DFT results

[LAK on r2SCAN geometries] am-InGaZnO₄, O atom (bonded to 1 In, 1 Ga and 1 Zn; 3.81 Å from the defect) at interstitial H (charge +1; as a hydroxyl; nearest metals Zn at 2.3 Å, Zn at 2.6 Å, Zn at 2.6 Å, Zn at 2.7 Å and Ga at 2.8 Å) (remark: such values missed their lab check; a learned potential made the glass): C_Q (e²qQ/h) of ¹⁷O = 2.76 MHz